PET-MAD-S 1.6 (machine-learned potential) gives a neutral molybdenum interstitial in ordered W₀.₅Mo₀.₅Te₂ (space group P-6m2, no. 187) (vs. pure elements, 24 atoms/cell) (remark: doubtful: it includes the strain energy of another functional's geometry) a formation energy of 2.57 eV.

GGA-PBEsol gives ordered W₀.₅Mo₀.₅Ge (space group P-3m1, no. 164) a ΔHf of 0.02 eV atom⁻¹.

GGA-PBEsol gives a neutral Rh vacancy in YRh2 (space group Fd-3m) (24-atom cell) a mean density of states in a window of roughly ±0.4 eV centred on EF of 0.738 states/eV per atom.

LDA gives the (010) surface of ordered W₀.₅Mo₀.₅Si₂ (space group Cmmm, no. 65) (film thickness 15.6 Å) a mean density of states in a window of roughly ±0.2 eV centred on EF of 0.319 states/eV per atom.

PET-OMat-S (machine-learned potential) predicts that a neutral sulfur vacancy (site 1 of 6) in Cd₅HgS₆ (space group P3m1, no. 156) (vs. pure elements, 36 atoms/cell) has a formation energy of 2.77 eV.

GGA-PBE gives the (11-20) surface of ordered AlAs₀.₅Sb₀.₅ (space group R3m, no. 160) (film thickness 6.3 Å) (remark: doubtful: the gap is so narrow that the bands may be crossed or inverted) a calculated E_gap of 0.13 eV.

LDA gives TiSiN2O (space group P21) a Hill shear modulus of 45.70 GPa, a VRH-averaged elastic modulus E of 119.5 GPa and a Poisson's ratio (Voigt–Reuss–Hill average) of 0.308.

PBEsol+D3 gives an atomically thin sheet of SiS₂ (space group P2₁/c, no. 14) (1-layer-thick film) an electron affinity χ of 3.31 eV.